Bi-doped polar orthorhombic Hf₀.₅Zr₀.₅O₂ (Pca2₁) with Bi on 12.5% of cation sites and charge-compensating vacancies on 3.12% of O sites, zero stress, one Hf₁₄Zr₁₄Bi₄O₆₂ SQS supercell, coherent switching path through the t-phase
functional: PBEsol
remark: not checked against measurements
energy barrier for polarization reversal: 48.9 meV per formula unit
energy difference between the reversed and initial states at fixed dopant positions: 27.9 meV per formula unit
P_s = ΔP/2 along the c axis: 41.0 μC cm⁻²

wurtzite GaN with Er on 50% of the cation sites, stress-free, one quasi-random Ga24Er24N48 cell, uniform polarization reversal through the layered hexagonal structure
functional: LDA
remark: not checked against measurements
energy barrier for polarization reversal: 126.5 meV per formula unit
energy difference between the reversed and initial states at fixed dopant positions: 5.0 meV per formula unit
P_s = ΔP/2 along the c axis: 91.0 μC cm⁻²

HfO₂ (polar orthorhombic, Pca2_1) co-doped with Al on 3.12% and Gd on 3.12% of cation sites, with charge-compensating vacancies on 1.56% of the O sublattice, zero stress, one Hf₃₀AlGdO₆₃ SQS supercell, coherent switching path through the t-phase
functional: PBEsol
remark: not checked against measurements; the tetragonal structure is distorted
energy barrier for polarization reversal: 54.2 meV per formula unit
energy difference between the reversed and initial states at fixed dopant positions: 7.2 meV per formula unit
P_s = ΔP/2 along the c axis: 48.3 μC cm⁻²

wurtzite GaN with Mg on 16.7% of the cation sites and Hf on 16.7% of the cation sites, stress-free, one quasi-random Ga32Mg8Hf8N48 cell, lowest unconstrained path found for polarization reversal in 48 formula units
functional: HSE06 on r2SCAN+rVV10 geometries
remark: not checked against measurements
energy barrier for polarization reversal: 80.6 meV per formula unit

ferroelectric Pca21-phase Hf₀.₂₅Zr₀.₇₅O₂ with uncompensated V_O (3.12% of O sites), zero stress, one Zr₂₄Hf₈O₆₂ SQS supercell, coherent switching path through the t-phase
functional: HSE06 on r2SCAN+rVV10 geometries
remark: not checked against measurements
energy barrier for polarization reversal: 50.0 meV per formula unit

Y-doped polar orthorhombic ZrO₂ (Pca2₁) with Y on 6.25% of cation sites and charge-compensating vacancies on 1.56% of O sites, (111) film, -3% biaxial strain, Zr₃₀Y₂O₆₃ SQS cell, homogeneous polarization switching via Pbcm with O crossing the cation planes
functional: r2SCAN+rVV10
remark: not checked against measurements
energy barrier for polarization reversal: 110.4 meV per formula unit
energy difference between the reversed and initial states at fixed dopant positions: 9.0 meV per formula unit
P_s = ΔP/2 along the c axis: 67.7 μC cm⁻²
out-of-plane spontaneous polarization: 40.9 μC cm⁻²

Sc-doped polar orthorhombic HfO₂ (Pca2₁) with Sc on 6.25% of cation sites and charge-compensating vacancies on 1.56% of O sites, cell relaxed to zero stress, single Hf₃₀Sc₂O₆₃ SQS, all units switched together through Pbcm, oxygen penetrating the cation planes
functional: LDA
remark: not checked against measurements
energy barrier for polarization reversal: 162.6 meV per formula unit
energy difference between the reversed and initial states at fixed dopant positions: 1.8 meV per formula unit
P_s = ΔP/2 along the c axis: 67.0 μC cm⁻²

wurtzite AlN with Gd on 33.3% of the cation sites, (0001) film at -2% biaxial strain, one quasi-random Al32Gd16N48 cell, uniform polarization reversal through the layered hexagonal structure
functional: r2SCAN+rVV10
remark: not checked against measurements
energy barrier for polarization reversal: 473.5 meV per formula unit
energy difference between the reversed and initial states at fixed dopant positions: 5.1 meV per formula unit

(Zn, Ti)-codoped w-GaN with Zn on 12.5% and Ti on 12.5% of cation sites, no applied stress, one quasirandom Ga₃₆Zn₆Ti₆N₄₈ supercell, lowest-energy route found for polarity inversion of 48 f.u., path unconstrained
functional: r2SCAN+rVV10
remark: not checked against measurements
energy barrier for polarization reversal: 97.5 meV per formula unit

ZrO₂ (polar orthorhombic, Pca2_1) co-doped with La on 3.12% and Ga on 3.12% of cation sites, with charge-compensating vacancies on 1.56% of the O sublattice, at zero stress, one Zr₃₀LaGaO₆₃ SQS realization, spatially uniform switching, roles of polar and spacer layers exchanged
functional: r²SCAN
remark: not checked against measurements
energy barrier for polarization reversal: 29.4 meV per formula unit
energy difference between the reversed and initial states at fixed dopant positions: 14.7 meV per formula unit
P_s = ΔP/2 along the c axis: 45.2 μC cm⁻²

Cd-doped polar orthorhombic Hf₀.₅Zr₀.₅O₂ (Pca2₁) with Cd on 6.25% of cation sites and charge-compensating vacancies on 3.12% of O sites, at zero stress, one Hf₁₅Zr₁₅Cd₂O₆₂ SQS realization, spatially uniform switching, roles of polar and spacer layers exchanged
functional: r²SCAN
remark: not checked against measurements
energy barrier for polarization reversal: 59.4 meV per formula unit
energy difference between the reversed and initial states at fixed dopant positions: 38.9 meV per formula unit
P_s = ΔP/2 along the c axis: 46.6 μC cm⁻²

Hf₀.₅Zr₀.₅O₂ (polar orthorhombic, Pca2_1) co-doped with Al on 6.25% and Ce on 3.12% of cation sites, with charge-compensating vacancies on 1.56% of the O sublattice, no applied stress, one quasirandom Zr₁₅Hf₁₄Al₂CeO₆₃ supercell, lowest-energy route found for polarity inversion of 32 f.u., path unconstrained
functional: HSE06 on r2SCAN+rVV10 geometries
remark: not checked against measurements
energy barrier for polarization reversal: 19.3 meV per formula unit

polar orthorhombic (Pca21) Hf0.5Zr0.5O2 with Sr on 6.25% of the cation sites and compensating vacancies on 3.12% of the O sites, stress-free, one quasi-random Hf15Zr15Sr2O62 cell, lowest unconstrained path found for polarization reversal in 32 formula units
functional: r2SCAN+rVV10
remark: not checked against measurements
energy barrier for polarization reversal: 22.6 meV per formula unit

wurtzite Al₀.₇₅Sc₀.₂₅N doped with 8.33% B on the cation sites, (0001) thin film, +3% epitaxial strain, one Al₃₂Sc₁₂B₄N₄₈ SQS supercell, lowest unconstrained path found for ferroelectric switching of 48 f.u.
functional: r²SCAN
remark: not checked against measurements
energy barrier for polarization reversal: 44.4 meV per formula unit

Ca-doped polar orthorhombic HfO₂ (Pca2₁) with Ca on 3.12% of cation sites and charge-compensating vacancies on 1.56% of O sites, (111) film, +1% biaxial strain, Hf₃₁CaO₆₃ SQS cell, homogeneous polarization switching via Pbcm with O crossing the cation planes
functional: LDA
remark: not checked against measurements
energy barrier for polarization reversal: 167.3 meV per formula unit
energy difference between the reversed and initial states at fixed dopant positions: -0.4 meV per formula unit
P_s = ΔP/2 along the c axis: 67.2 μC cm⁻²

wurtzite AlN with Si on 18.8% of the cation sites and compensating vacancies on 6.25% of the cation sites, stress-free, one quasi-random Al36Si9N48 cell, uniform polarization reversal through the layered hexagonal structure
functional: r2SCAN+rVV10
remark: not checked against measurements
energy barrier for polarization reversal: 230.9 meV per formula unit
energy difference between the reversed and initial states at fixed dopant positions: 12.7 meV per formula unit
P_s = ΔP/2 along the c axis: 138.9 μC cm⁻²